Computed values

formula, case, theory, remark, result
amorphous In-Ga-Zn oxide (In:Ga:Zn = 4:2:3), "In atom (bonded to 5 O; to 6 O without the defect; 2.45 Å from the defect) at an O vacancy with one H 2.2 Å away (charge -1; as H on metal; the missing O was bonded to 1 In, 1 Ga and 2 Zn; the metals nearest to the vacant site are Zn at 1.4 Å, Ga at 1.5 Å, Zn at 2.0 Å, In at 2.4 Å and Zn at 3.4 Å)", DFT-r2SCAN, "not checked against measurements; a learned potential made the glass; it may ionize in a larger cell; metals trap two of the electrons, and in HSE06 such forms are almost never as stable as charge +1; without the cell's charged background, about 0.2 eV higher per unit of positive charge; with the core hole its sign may differ", initial-state In 1s binding-energy shift (relative to its element's mean in the defect-free film) 0.07 eV; initial-state In 1s binding-energy shift (relative to the same atom without the defect) 0.15 eV
Si0.5Ge0.5(100)-(2×1):F (one F per dimer atom), "etch step (*Ge)(*Si)GeF2 + HF(g) → (*Ge)GeF3 + *SiH (HF breaking the Ge-Si back bond; once the site has reacted with 1 F2), Ge centre, initial d(Ge–F) = 1.72, 1.78 Å, d(Ge–Si) = 2.40 Å, d(Ge–Ge) = 2.43 Å, breaking the bond initially 2.40 Å long, 1.22 nm² cell", RPBE//r²SCAN+rVV10, r2SCAN+rVV10 missed its lab check on barriers; one random arrangement of the alloy, activation barrier (from the adsorbed state) 1.78 eV; transition-state energy (relative to the separated reactants) 1.76 eV; reverse barrier 1.62 eV